Simulation summary

Co4NiCu5 (space group Cm), +2.4% biaxial strain in the (100) plane, other dimensions held by GGA-PBEsol -> net magnetization 0.68 Bohr magnetons per atom
RuIr2Ge (space group Fm-3m) by LDA -> net magnetization 0.33 Bohr magnetons per atom